First-principles data

wurtzite ZnO in P63mc, Ag on Zn's site next to a vacancy of Zn, charge 0, spin 1/2, about Cs symmetry, nucleus: Zn with 4 O at 1.97 to 1.98 Å, 2.99 Å from the atom with the most spin | r²SCAN on HSE06 geometries | quadrupole coupling eQVzz/h of ⁶⁷Zn -0.50 MHz | net spin on the atom (in its Voronoi cell) -0.003 electrons